First-principles data

According to LAK on r2SCAN geometries, an O atom (bonded to 1 Ga and 2 Zn; 3.13 Å from the defect) at interstitial H (charge -1; as a hydroxyl; nearest metals Ga at 2.4 Å, Zn at 2.4 Å, Zn at 2.5 Å, Zn at 2.6 Å and Zn at 2.7 Å) in amorphous gallium zinc oxide with an atomic Ga:Zn ratio of 1:2 (remark: such values missed their lab check; a learned potential made the glass; metals trap two of the electrons, and in HSE06 such forms are almost never as stable as charge +1) has a C_Q(¹⁷O) of 4.57 MHz.
According to r2SCAN, an O atom (neighbours Zn at 1.90 Å (which has 4 O), Ga at 1.91 Å (5 O), In at 2.16 Å (5 O); 2.44 Å from the defect) at interstitial H (charge -1; as H on metal; nearest metals In at 1.9 Å, Ga at 1.9 Å, Zn at 2.0 Å, Ga at 3.1 Å and Ga at 3.3 Å) in amorphous In-Ga-Zn-O (In:Ga:Zn = 1:3:2) (remark: such values missed their lab check; a learned potential made the glass; usually not the lowest form at this charge) has a C_Q(¹⁷O) of 4.11 MHz and an EFG asymmetry parameter η of 0.32.
At the LAK on r2SCAN geometries level, an O atom (neighbours Ga at 1.80 Å (which has 4 O), Ga at 1.85 Å (4 O), In at 2.28 Å (5 O); 3.38 Å from the defect) at an O vacancy (charge +2; the missing O was bonded to 1 In and 2 Ga; nearest metals Ga at 2.4 Å, In at 2.5 Å, Ga at 3.4 Å, In at 3.4 Å and Ga at 3.4 Å) in amorphous In-Ga-Zn-O (In:Ga:Zn = 2:3:1) (remark: such values missed their lab check; a learned potential made the glass; includes a lasting rearrangement of the glass) shows a C_Q(¹⁷O) of 3.27 MHz and an EFG asymmetry parameter η of 0.10.
According to r2SCAN, an O atom (bonded to 1 In, 2 Ga and 1 Zn; 2.88 Å from the defect) at an O vacancy with two H 2.1 and 4.1 Å away (charge +2; as one H on metal and a hydroxyl; the missing O was bonded to 1 In and 2 Ga; the metals nearest to the vacant site are Ga at 2.4 Å, In at 2.5 Å, Ga at 2.6 Å, In at 3.2 Å and In at 3.3 Å) in amorphous In-Ga-Zn-O (In:Ga:Zn = 3:2:1) (remark: such values missed their lab check; a learned potential made the glass; the sign means little, as η is near 1) has a C_Q(¹⁷O) of -2.25 MHz and an EFG asymmetry parameter η of 0.91.
At the HSE06 on r2SCAN geometries level, an O atom (bonded to 1 In and 3 Zn; 2.51 Å from the defect) at an O vacancy holding two H (charge +2; as one H on metal and a hydroxyl; the missing O was bonded to 1 In and 3 Zn; nearest metals Zn at 1.7 Å, In at 1.9 Å, Zn at 2.2 Å, Zn at 2.7 Å and In at 3.3 Å) in amorphous indium zinc oxide with an atomic In:Zn ratio of 1:2 (remark: such values missed their lab check; a learned potential made the glass) shows a C_Q(¹⁷O) of -2.04 MHz.
According to LAK on r2SCAN geometries, an O atom (bonded to 4 In; 3.77 Å from the defect) at an O vacancy (charge +2; the missing O was bonded to 3 In and 1 Ga; nearest metals In at 2.1 Å, Ga at 2.2 Å, In at 2.3 Å, In at 2.6 Å and Ga at 3.4 Å) in amorphous In-Ga oxide (In:Ga = 1:1) (remark: such values missed their lab check; a learned potential made the glass) has a C_Q(¹⁷O) of 1.76 MHz.
According to HSE06 on r2SCAN geometries, an O atom (bonded to 2 In and 1 Ga; 3.54 Å from the defect) at an O vacancy holding one H (charge -1; as H on metal; the missing O was bonded to 2 Ga and 1 Zn; nearest metals Ga at 1.4 Å, Zn at 1.9 Å, Ga at 2.3 Å, Ga at 3.0 Å and Zn at 3.4 Å) in am-InGaZnO4 (remark: such values missed their lab check; a learned potential made the glass; it may ionize in a larger cell; metals trap two of the electrons, and in HSE06 such forms are almost never as stable as charge +1) has a C_Q(¹⁷O) of 4.71 MHz.
According to r2SCAN, an O atom (bonded to 3 Ga at 1.85 to 1.91 Å) (the lower in coupling of 2 such) in amorphous Ga-Zn oxide (Ga:Zn = 5:1) (defect-free, quenched sample 6) (remark: such values missed their lab check; a learned potential made the glass) has a C_Q(¹⁷O) of 5.72 MHz and an EFG asymmetry parameter η of 0.28.
At the HSE06 on r2SCAN geometries level, an O atom (bonded to 1 Ga and 3 Zn at 1.84 to 2.05 Å) in amorphous Ga-Zn oxide (Ga:Zn = 1:5) (defect-free, quenched sample 3) (remark: such values missed their lab check; a learned potential made the glass) shows a C_Q(¹⁷O) of -3.29 MHz.
According to LAK on r2SCAN geometries, an O atom (bonded to 4 Zn; 3.70 Å from the defect) at an O vacancy holding one H (charge -1; as H on metal; the missing O was bonded to 2 In and 2 Zn; nearest metals Zn at 2.1 Å, In at 2.2 Å, In at 2.3 Å, Zn at 2.8 Å and Zn at 3.0 Å) in amorphous indium zinc oxide with an atomic In:Zn ratio of 1:3 (remark: such values missed their lab check; a learned potential made the glass; it may ionize in a larger cell; metals trap two of the electrons, and in HSE06 such forms are almost never as stable as charge +1) has a C_Q(¹⁷O) of -1.26 MHz.
At the r2SCAN level, an O atom (bonded to 2 In, 1 Ga and 1 Zn; 2.27 Å from the defect) at an O vacancy with one H 2.3 Å away (charge -1; as H on metal; the missing O was bonded to 1 In, 2 Ga and 1 Zn; the metals nearest to the vacant site are Ga at 1.6 Å, In at 1.7 Å, Ga at 2.5 Å, Zn at 2.6 Å and In at 3.7 Å) in amorphous In-Ga-Zn oxide (In:Ga:Zn = 1:2:1) (remark: such values missed their lab check; a learned potential made the glass; metals trap two of the electrons, and in HSE06 such forms are almost never as stable as charge +1) shows a C_Q(¹⁷O) of -3.60 MHz and an EFG asymmetry parameter η of 0.69.
According to HSE06 on r2SCAN geometries, an O atom (bonded to 4 In; 3.55 Å from the defect) at an O vacancy holding one H (charge +1; as H on metal; the missing O was bonded to 1 In and 2 Ga; nearest metals In at 1.6 Å, Ga at 1.9 Å, Ga at 3.2 Å, In at 3.2 Å and Ga at 3.3 Å) in amorphous indium gallium oxide with an atomic In:Ga ratio of 2:1 (remark: such values missed their lab check; a learned potential made the glass; includes a lasting rearrangement of the glass) has a C_Q(¹⁷O) of 1.16 MHz.
At the HSE06 on r2SCAN geometries level, an O atom (bonded to 2 Ga and 1 Zn; 3.97 Å from the defect) at an O vacancy with one H 2.5 Å away (charge -1; as H on metal; the missing O was bonded to 2 Ga and 2 Zn; the metals nearest to the vacant site are Zn at 1.6 Å, Ga at 2.1 Å, Ga at 2.2 Å, Zn at 2.4 Å and Ga at 3.6 Å) in amorphous gallium zinc oxide with an atomic Ga:Zn ratio of 2:1 (remark: such values missed their lab check; a learned potential made the glass; metals trap two of the electrons) shows a C_Q(¹⁷O) of -4.57 MHz.
According to HSE06 on r2SCAN geometries, an O atom (neighbours Zn at 2.03 Å (which has 4 O), In at 2.10 Å (5 O), In at 2.11 Å (6 O), In at 2.17 Å (6 O); 3.94 Å from the defect) at an O vacancy with one H 2.7 Å away (charge -1; as H on metal; the missing O was bonded to 1 In and 3 Zn; the metals nearest to the vacant site are Zn at 1.6 Å, Zn at 1.8 Å, In at 2.0 Å, Zn at 2.2 Å and Zn at 3.1 Å) in amorphous In-Ga-Zn-O (In:Ga:Zn = 5:1:6) (remark: such values missed their lab check; a learned potential made the glass; it may ionize in a larger cell; metals trap two of the electrons, and in HSE06 such forms are almost never as stable as charge +1) has a C_Q(¹⁷O) of 3.75 MHz and an EFG asymmetry parameter η of 0.53.
According to LAK on r2SCAN geometries, an O atom (neighbours In at 2.10 Å (which has 4 O), In at 2.17 Å (5 O), In at 2.24 Å (6 O), In at 2.41 Å (5 O); 2.57 Å from the defect) at an O vacancy (charge +2; the missing O was bonded to 3 In; nearest metals In at 2.2 Å, In at 2.4 Å, In at 2.6 Å, In at 3.0 Å and In at 3.4 Å) in am-In2O3 (remark: such values missed their lab check; a learned potential made the glass) has a C_Q(¹⁷O) of 2.45 MHz and an EFG asymmetry parameter η of 0.76.
According to HSE06 on r2SCAN geometries, an O atom (bonded to 1 In and 2 Zn; 1.67 Å from the defect) at interstitial H (charge +1; as a hydroxyl; nearest metals Zn at 2.5 Å, Ga at 2.5 Å, Zn at 2.5 Å, In at 2.7 Å and In at 2.7 Å) in amorphous In-Ga-Zn oxide (In:Ga:Zn = 2:1:2) (remark: such values missed their lab check; a learned potential made the glass; includes a lasting rearrangement of the glass) has a C_Q(¹⁷O) of -2.73 MHz.
At the HSE06 on r2SCAN geometries level, an O atom (bonded to 1 In, 1 Ga and 2 Zn; 2.65 Å from the defect) at an O vacancy with one H 3.6 Å away (charge -1; as H on metal; the missing O was bonded to 1 In, 2 Ga and 1 Zn; the metals nearest to the vacant site are Ga at 1.3 Å, In at 1.7 Å, Zn at 2.7 Å, Ga at 3.1 Å and Zn at 3.3 Å) in amorphous In-Ga-Zn-O (In:Ga:Zn = 2:1:3) (remark: such values missed their lab check; a learned potential made the glass; metals trap two of the electrons, and in HSE06 such forms are almost never as stable as charge +1; the sign means little, as η is near 1) shows a C_Q(¹⁷O) of -3.30 MHz.
According to HSE06 on r2SCAN geometries, an O atom (bonded to 1 In and 2 Ga at 1.85 to 2.16 Å) in amorphous In-Ga-Zn-O (In:Ga:Zn = 1:4:1) (quenched structure 8, no defects) (remark: such values missed their lab check; a learned potential made the glass) has a C_Q(¹⁷O) of 5.63 MHz.
At the r2SCAN level, an O atom (neighbours Ga at 1.83 Å (which has 4 O), Ga at 1.89 Å (5 O), Ga at 2.14 Å (5 O); 1.59 Å from the defect) at an O vacancy (charge +2; the missing O was bonded to 3 Ga; nearest metals Ga at 1.4 Å, Ga at 2.0 Å, Ga at 2.3 Å, Ga at 2.7 Å and Ga at 3.3 Å) in am-Ga2O3 (remark: such values missed their lab check; a learned potential made the glass) shows a C_Q(¹⁷O) of 6.23 MHz and an EFG asymmetry parameter η of 0.56.
At the r2SCAN level, an O atom (bonded to 2 In and 2 Ga at 1.86 to 2.36 Å) in amorphous indium gallium oxide with an atomic In:Ga ratio of 1:2 (quenched structure 8, no defects) (remark: such values missed their lab check; a learned potential made the glass) shows a C_Q(¹⁷O) of -2.69 MHz and an EFG asymmetry parameter η of 0.52.
At the LAK on r2SCAN geometries level, an O atom (bonded to 1 Ga and 3 Zn; 2.84 Å from the defect) at interstitial H (charge -1; as a hydroxyl; nearest metals Zn at 2.4 Å, Zn at 2.5 Å, Ga at 2.6 Å, Ga at 2.7 Å and Zn at 2.7 Å) in amorphous gallium zinc oxide with an atomic Ga:Zn ratio of 1:1 (remark: such values missed their lab check; a learned potential made the glass; metals trap two of the electrons; includes a lasting rearrangement of the glass) shows a C_Q(¹⁷O) of -2.31 MHz.
According to LAK on r2SCAN geometries, an O atom (bonded to 2 In and 2 Zn; 3.24 Å from the defect) at an O vacancy (charge 0; the missing O was bonded to 1 In and 2 Zn; nearest metals Zn at 1.6 Å, Zn at 1.6 Å, In at 2.1 Å, Zn at 2.8 Å and In at 3.0 Å) in amorphous In-Ga-Zn-O (In:Ga:Zn = 1:1:2) (remark: such values missed their lab check; a learned potential made the glass) has a C_Q(¹⁷O) of -2.07 MHz.
At the r2SCAN level, an O atom (bonded to 1 In, 1 Ga and 1 Zn; 3.83 Å from the defect) at an O vacancy holding one H (charge +1; as H on metal; the missing O was bonded to 1 In, 1 Ga and 2 Zn; nearest metals Zn at 1.9 Å, Zn at 2.0 Å, Ga at 2.4 Å, In at 2.4 Å and Zn at 2.9 Å) in amorphous In-Ga-Zn oxide (In:Ga:Zn = 1:3:6) (remark: such values missed their lab check; a learned potential made the glass) shows a C_Q(¹⁷O) of 5.38 MHz and an EFG asymmetry parameter η of 0.33.
According to r2SCAN, an O atom (bonded to 3 Ga; 2.73 Å from the defect) at an O vacancy (charge 0; the missing O was bonded to 3 Ga; nearest metals Ga at 1.5 Å, Ga at 1.5 Å, Ga at 3.4 Å, Ga at 3.7 Å and Ga at 3.7 Å) in amorphous indium gallium oxide with an atomic In:Ga ratio of 1:5 (remark: such values missed their lab check; a learned potential made the glass; includes a lasting rearrangement of the glass) has a C_Q(¹⁷O) of 5.98 MHz and an EFG asymmetry parameter η of 0.16.
According to r2SCAN, an O atom (bonded to 4 In; 3.96 Å from the defect) at interstitial H (charge -1; as a hydroxyl; nearest metals In at 2.5 Å, In at 2.5 Å, In at 2.6 Å, In at 2.8 Å and In at 3.2 Å) in amorphous indium gallium oxide with an atomic In:Ga ratio of 3:1 (remark: such values missed their lab check; a learned potential made the glass; metals trap two of the electrons, and in HSE06 such forms are almost never as stable as charge +1; includes a lasting rearrangement of the glass) has a C_Q(¹⁷O) of -2.14 MHz and an EFG asymmetry parameter η of 0.67.
According to r2SCAN, an O atom (bonded to 2 In and 2 Zn; 3.67 Å from the defect) at an O vacancy (charge 0; the missing O was bonded to 2 In and 2 Zn; nearest metals Zn at 1.5 Å, In at 1.9 Å, In at 2.0 Å, Zn at 2.9 Å and Zn at 3.5 Å) in amorphous In-Ga-Zn-O (In:Ga:Zn = 5:1:3) (remark: such values missed their lab check; a learned potential made the glass; the structure isn't a minimum in HSE06; the sign means little, as η is near 1) has a C_Q(¹⁷O) of -1.95 MHz and an EFG asymmetry parameter η of 0.98.
At the HSE06 on r2SCAN geometries level, an O atom (bonded to 1 In and 2 Ga at 1.81 to 2.20 Å) in amorphous In-Ga-Zn-O (In:Ga:Zn = 2:1:1) (quenched structure 8, no defects) (remark: such values missed their lab check; a learned potential made the glass) shows a C_Q(¹⁷O) of -4.77 MHz.
According to LAK on r2SCAN geometries, an O atom (bonded to 4 In; 3.25 Å from the defect) at an O vacancy holding two H (charge 0; as two H on metals; the missing O was bonded to 3 In; nearest metals In at 2.1 Å, In at 2.2 Å, In at 2.2 Å, In at 3.0 Å and In at 3.4 Å) in amorphous In-Ga-Zn oxide (In:Ga:Zn = 4:1:1) (remark: such values missed their lab check; a learned potential made the glass) has a C_Q(¹⁷O) of -2.92 MHz.
At the r2SCAN level, an O atom (bonded to 4 In at 2.11 to 2.25 Å) in amorphous indium zinc oxide with an atomic In:Zn ratio of 2:1 (quenched structure 3, no defects) (remark: such values missed their lab check; a learned potential made the glass) shows a C_Q(¹⁷O) of -1.93 MHz and an EFG asymmetry parameter η of 0.79.
At the r2SCAN level, an O atom (bonded to 4 Zn; 3.59 Å from the defect) at interstitial H (charge +1; as a hydroxyl; nearest metals Zn at 2.4 Å, Zn at 2.6 Å, Zn at 2.6 Å, Zn at 2.8 Å and Zn at 2.9 Å) in amorphous In-Zn oxide (In:Zn = 1:5) (remark: such values missed their lab check; a learned potential made the glass; includes a lasting rearrangement of the glass) shows a C_Q(¹⁷O) of -2.04 MHz and an EFG asymmetry parameter η of 0.65.